Calculated properties

Task: estimate the HSE06 result for CsSmMnBr6 (space group P312) (remark: 4f levels left out).
Answer: calculated bandgap energy 4.70 eV

Task: estimate the HSE06 result for Cs3BiV2O8 (space group P-3m1).
Answer: calculated bandgap energy 4.73 eV

Task: estimate the HSE06 result for double perovskite Tb2NiMnO6 (remark: 4f levels left out).
Answer: calculated bandgap energy 3.04 eV

Q: What does HSE06 give for NiScGaO4 (space group Imma)?
A: The calculated bandgap energy is 4.06 eV.